Simulation summary

indium aluminum telluride InAlTe$_{3}$ (Cc, monoclinic) / r2SCAN / EPC constant λ at an n-type doping level of 0.05 electrons/atom (r2SCAN): 1.662 / ω$_{log}$ (r2SCAN, electron doping of 0.05 e/atom): 4.7 meV / T$_{c}$ (anisotropic, r2SCAN, 0.05 e⁻/atom doping): 7.6 K / r2SCAN superconducting transition temperature at a doping of 0.05 electrons per atom: 7.5 K
ZnAl2O4 spinel (Fd-3m) / r2SCAN / EPC constant λ at an n-type doping level of 0.05 electrons/atom (r2SCAN): 0.332 / ω$_{log}$ (r2SCAN, electron doping of 0.05 e/atom): 40.8 meV / T$_{c}$ (anisotropic, r2SCAN, 0.05 e⁻/atom doping): 0.5 K / r2SCAN superconducting transition temperature at a doping of 0.05 electrons per atom: 0.5 K
copper cadmium oxide Cu$_{2}$CdO$_{4}$ (I4$_{1}$/a, tetragonal) / r2SCAN / EPC constant λ at an n-type doping level of 0.05 electrons/atom (r2SCAN): 0.106 / ω$_{log}$ (r2SCAN, electron doping of 0.05 e/atom): 34.2 meV / T$_{c}$ (anisotropic, r2SCAN, 0.05 e⁻/atom doping): 0.0 K / r2SCAN superconducting transition temperature at a doping of 0.05 electrons per atom: 0.0 K
GeSb2Te4 (R3m) / r2SCAN / EPC constant λ at an n-type doping level of 0.05 electrons/atom (r2SCAN): 1.17 / ω$_{log}$ (r2SCAN, electron doping of 0.05 e/atom): 7.3 meV / T$_{c}$ (anisotropic, r2SCAN, 0.05 e⁻/atom doping): 8.2 K / r2SCAN superconducting transition temperature at a doping of 0.05 electrons per atom: 8.1 K